DFT results

* W occupying one In site near the interface between (001)-oriented bixbyite In$_{2}$O$_{3}$ and an amorphous Al$_{2}$O$_{3}$ overlayer, 0.9 Å past interface 1 into the bixbyite In$_{2}$O$_{3}$: TASK (remark: one site in one model; shallow levels aren't counted) equilibrium charge state (E$_{F}$ at the VBM of bixbyite-phase In$_{2}$O$_{3}$) 3 e, stable charge state with the Fermi level at the conduction band minimum of bixbyite In$_{2}$O$_{3}$ 2 e